{"compound": "orthorhombic HfInCuSe₄", "space_group": "Imma", "method": "hybrid DFT (HSE06)", "calculated widest gap in the density of states around EF [eV]": 0.917, "calculated gap between the highest occupied and lowest unoccupied levels [eV]": 0.917}
{"compound": "monoclinic PbCs₂Br₄", "space_group": "C2/m", "system": "(100) surface plane, film 18.7 angstroms in thickness", "method": "hybrid DFT (HSE06)", "avg. NN distance rNN [angstrom]": 3.211, "slab thickness between the outermost nuclei [angstrom]": 17.11, "shortest nearest-neighbor distance [angstrom]": 3.014}
{"compound": "tetragonal Al₅Cu", "space_group": "P4/mmm", "system": "(101) surface plane, film 5.4 angstroms in thickness", "method": "hybrid DFT (HSE06)", "workfunction [eV]": 4.2}
{"compound": "monoclinic SnTa₂HfSe₈", "space_group": "P2/m", "system": "Ta_Se⁰ center (next to 1 Sn and 2 Ta), 36-atom supercell, elemental reference states", "method": "DFT (r2SCAN)", "remark": "doubtful: it includes the strain energy of another functional's geometry", "formation energy E_f [eV]": 2.4}
{"compound": "orthorhombic Fe₄ULiP₄", "space_group": "Cmmm", "system": "S_P center (site 1 of 2), 25% S doping", "method": "PBEsol+SOC", "electronic DOS in a window of about ±0.4 eV centered on the Fermi energy [states/eV per atom]": 0.886}
{"compound": "hexagonal Ni₁₂Sc₂P₇", "space_group": "P6̄", "system": "Vac_Sc⁰ center (18-fold site), 42 atoms/cell", "method": "r2SCAN-L", "electronic DOS in a window of about ±0.4 eV centered on the Fermi energy [states/eV per atom]": 0.564}
{"compound": "delafossite AlCuO₂", "space_group": "R3̄m", "system": "Pd_Al center, substituted fraction x = 1/13", "method": "HLE16", "total magnetization of the cell [μ_B]": 1.001, "maximum local spin moment [μ_B]": 0.549}
{"compound": "orthorhombic V₂ZnO₆", "space_group": "Amm2", "system": "(110) surface plane, film 5.6 angstroms in thickness", "method": "DFT (PBEsol)", "surface formation energy [J m⁻²]": 0.4}
{"compound": "tetragonal Fe₂EuP₂", "space_group": "I4/mmm", "method": "DFT (PBEsol)", "electronic DOS in a window of about ±0.4 eV centered on the Fermi energy [states/eV per atom]": 1.297, "spin polarization near the Fermi level [%]": 60.69, "maximum local spin moment [μ_B]": 6.634}
{"compound": "triclinic Ga₂In₅As₇", "space_group": "P1", "system": "Ga_In⁰ center (site 5 of 5), 28-atom supercell, elemental reference states", "method": "MACE-MPA-0 (machine-learned potential)", "formation energy E_f [eV]": -0.1}
{"compound": "LiTl2TiCl6", "space_group": "P-3m1", "method": "DFT (PBEsol)", "net spin moment [Bohr magnetons per atom]": 0.1}
{"compound": "trigonal Co₈MoNbTa₂", "space_group": "P3m1", "system": "Vac_Co⁰ center (site 3 of 4), 36-atom supercell, elemental reference states", "method": "MACE-MPA-0 (machine-learned potential)", "formation energy E_f [eV]": 2.2}
{"compound": "monoclinic Mo₃TaSi₂Ge₆", "space_group": "Pm", "method": "MVS", "electronic DOS in a window of about ±0.4 eV centered on the Fermi energy [states/eV per atom]": 0.199}
{"compound": "rhombohedral Al₄C₃", "system": "vanadium atom occupying an aluminum lattice site (4-fold site), substituted fraction x = 1/36", "method": "PBEsol+DMFT", "largest paramagnetic-state d-shell local moment at long times [μ_B]": 1.808, "maximum equal-time d-shell moment [μ_B]": 2.289}
{"compound": "rhombohedral SnCu₂Cl₆", "space_group": "R3̄", "system": "nanosheet, number of layers: 1", "method": "vdW-DF-cx", "electron affinity (EA) [eV]": 5.2}
{"compound": "HfNb2VN4", "space_group": "P3m1", "system": "neutral Hf-on-Nb antisite (site 1 of 2), 32-atom cell", "method": "PBEsol+DMFT", "largest paramagnetic-state d-shell local moment at long times [μ_B]": 0.180, "maximum equal-time d-shell moment [μ_B]": 1.726}
{"compound": "Nb2C", "space_group": "P-3m1", "system": "Na substituting for Nb, 1 in 18", "method": "r2SCAN+SOC", "remark": "doubtful: it includes the strain energy of another functional's geometry", "ΔE_sub [eV]": 3.9}
{"compound": "orthorhombic Ga₄InPAs₄", "space_group": "Imm2", "method": "DFT (r2SCAN)", "length of lattice vector a [angstrom]": 4.033, "cell length b [angstrom]": 4.033, "lattice parameter c [angstrom]": 28.64, "ρ [g cm⁻³]": 5.164, "avg. NN distance rNN [angstrom]": 2.454, "shortest nearest-neighbor distance [angstrom]": 2.404}
{"compound": "YInBi2", "space_group": "P4/mmm", "system": "(110) surface, 8.8 Å film", "method": "DFT (PBEsol)", "remark": "doubtful", "electronic DOS in a window of about ±0.2 eV centered on the Fermi energy [states/eV per atom]": 0.485}
{"compound": "hexagonal Na₂SeS", "space_group": "P6₃mc", "method": "DFT (PBEsol)", "ρ [g cm⁻³]": 2.821, "avg. NN distance rNN [angstrom]": 2.608, "length of lattice vector a [angstrom]": 4.554, "lattice parameter c [angstrom]": 10.29, "mean shortest distance from Se to any other atom [angstrom]": 2.312, "mean shortest distance from S to any other atom [angstrom]": 2.312}
{"compound": "Ni₃V", "system": "(101̄0) surface slab, around 8 angstroms thick, outermost nickel swapped out for palladium", "method": "BEEF-vdW", "workfunction [eV]": 5.1}
{"compound": "trigonal Hg₂Cd₄Se₅Te", "space_group": "P3m1", "method": "DFT (r2SCAN)", "length of lattice vector a [angstrom]": 4.399, "lattice parameter c [angstrom]": 21.57}
{"compound": "tetragonal TlNa₂PO₄", "space_group": "I4̄2m", "method": "DFT (PBEsol)", "calculated bandgap [eV]": 3.5}
{"compound": "Cu4Al3", "space_group": "R3", "method": "SOGGA", "electronic DOS in a window of about ±0.4 eV centered on the Fermi energy [states/eV per atom]": 0.282}
{"compound": "monoclinic Pt₂S₂SeTe", "space_group": "Cm", "system": "Cr_Pt center (next to 1 S, 2 Se and 3 Te), substituted fraction x = 1/12", "method": "rVV10", "ΔE_sub [eV]": 0.1}
{"compound": "orthorhombic Mo₂WSi₆", "space_group": "Fmmm", "method": "DFT (PBEsol)", "ΔEf [eV per atom]": -0.6}
{"compound": "tetragonal Pd₉Zr₂Mg", "space_group": "P4/mmm", "method": "DFT (LDA)", "electronic DOS in a window of about ±0.4 eV centered on the Fermi energy [states/eV per atom]": 0.549}
{"compound": "tetragonal Al₃Ni₂V", "space_group": "P4/mmm", "method": "DFT (r2SCAN)", "electronic DOS in a window of about ±0.2 eV centered on the Fermi energy [states/eV per atom]": 0.425}
{"compound": "rhombohedral MoW₃Ta₃", "space_group": "R3m", "system": "vanadium atom occupying a molybdenum lattice site, substituted fraction x = 1/4", "method": "DFT (r2SCAN)", "ΔE_sub [eV]": 0.3}
{"compound": "TaW2B4", "space_group": "Immm", "system": "neutral H interstitial, 35-atom cell", "method": "DFT (r2SCAN)", "electronic DOS in a window of about ±0.4 eV centered on the Fermi energy [states/eV per atom]": 0.305}
{"compound": "rhombohedral FeLa₂LiO₆", "space_group": "R3̄", "system": "Pt_Li center, substituted fraction x = 1/4", "method": "hybrid DFT (HSE06)", "remark": "not the ground state", "calculated widest gap in the density of states around EF [eV]": 2.107, "calculated gap between the highest occupied and lowest unoccupied levels [eV]": 2.107, "total magnetization of the cell [μ_B]": 15, "maximum local spin moment [μ_B]": 3.363}
{"compound": "tetragonal Cu₂CoZr", "space_group": "I4/mmm", "system": "(100) surface plane, film 7.2 angstroms in thickness", "method": "DFT (LDA)", "workfunction [eV]": 4.4}